Calculated properties

MgPt5 (space group Cmmm) by DFT-r2SCAN => mean density of states in a window of roughly ±0.2 eV centred on EF 0.782 states/eV per atom
tetragonal Ca4Pt2FeNiN2 (space group I4/mmm, #139) by optB88-vdW => mean density of states in a window of roughly ±0.2 eV centred on EF 0.344 states/eV per atom, DOS spin polarization near EF -2.75 %, maximum spin magnetic moment on a single atom 1.709 μB
rhombohedral SnCd3SeTe3 (space group R3m, #160) by N12 => mean density of states in a window of roughly ±0.2 eV centred on EF 0.046 states/eV per atom
SrZnAgSn2 (space group I-4m2) by DFT-PBEsol => mean density of states in a window of roughly ±0.2 eV centred on EF 0.239 states/eV per atom, free-carrier plasma energy averaged over all directions 4.539 eV, bare in-plane plasma frequency ωp,ab 4.821 eV, Drude ħω_p (c-axis component) 3.914 eV, ⟨ρλ⟩ (orientational average) 21.74 10⁻¹⁶ Ω m², product of resistivity and electron mean free path in the ab plane 19.69 10⁻¹⁶ Ω m²
hexagonal Y2Zn2Te (space group P-6m2, #187) by DFT (LDA) => mean density of states in a window of roughly ±0.2 eV centred on EF 0.591 states/eV per atom
cubic NbRh2Cu (space group Fm-3m, #225) by DFT (LDA) => mean density of states in a window of roughly ±0.2 eV centred on EF 0.268 states/eV per atom, mean Fermi velocity ⟨vF⟩ 4.661 10⁵ m/s
monoclinic Cu2ZnGeSeSTe2 (space group Cm, #8), on the lattice of Cu2ZnSiSeSTe2 by DFT-r2SCAN => mean density of states in a window of roughly ±0.2 eV centred on EF 0.056 states/eV per atom
tetragonal Sr2CuO4 (space group I4/mmm, #139) by r2SCAN+rVV10 => mean density of states in a window of roughly ±0.2 eV centred on EF 0.300 states/eV per atom
tetragonal Nb2Pt (space group I4/mcm, #140), at 3 GPa by TASK => mean density of states in a window of roughly ±0.2 eV centred on EF 0.804 states/eV per atom
rhombohedral TiCrC2 (space group R3m, #160) by r2SCAN+rVV10 => mean density of states in a window of roughly ±0.2 eV centred on EF 0.069 states/eV per atom
tetragonal YMn2Ga2C (space group P4/mmm, #123), -3% uniaxial strain along [100] by DFT-PBEsol => mean density of states in a window of roughly ±0.2 eV centred on EF 0.551 states/eV per atom, DOS spin polarization near EF -15.33 %, maximum spin magnetic moment on a single atom 1.073 μB, strain-induced change in total energy 13.20 meV/atom, applied uniaxial stress (σ > 0 for tension) -10.48 GPa
tetragonal CuHf2Sb3 (space group P-4m2, #115) by DFT-PBEsol => mean density of states in a window of roughly ±0.2 eV centred on EF 0.565 states/eV per atom